Simulation summary

At the CCSD(T)//ωB97X-D3(BJ) level, the gas-phase protolysis Ta(NH2)Br4 + NH3 → Ta(NH2)2Br3 + HBr (remark: the same calculation in ωB97M-V missed its lab check on transition metals' reaction enthalpies) shows an enthalpy of reaction at 298 K of 39.0 kJ/mol.
At the HSE06 on r2SCAN geometries level, an O atom (bonded to 2 In and 2 Ga; 3.71 Å from the defect) at an O vacancy holding one H (charge -1; as H on metal; the missing O was bonded to 1 In and 3 Ga; nearest metals Ga at 1.4 Å, Ga at 2.0 Å, Ga at 2.3 Å, In at 3.1 Å and Ga at 3.3 Å) in indium gallium oxide (amorphous, 1 In per 2 Ga) (remark: such values missed their lab check; a learned potential made the glass; metals trap two of the electrons, and in HSE06 such forms are almost never as stable as charge +1) shows a nuclear quadrupole coupling constant C_Q of ¹⁷O of -4.12 MHz.
At the RPBE at r2SCAN's lattice level, C on N's site next to a vacancy of N in wurtzite AlN [P63mc] (charge +1, Cs symmetry) shows an average distance between the defect C atom and 3 neighboring Al atoms of 1.892 angstrom.
According to GGA-PBEsol, amorphous Co35Al65 (melt-quenched, begun with parallel moments) (remark: a learned potential made the glass) has a mean magnitude of the local magnetic moments of 0.00 Bohr magnetons and a maximum atomic magnetic moment magnitude of 0.14 Bohr magnetons.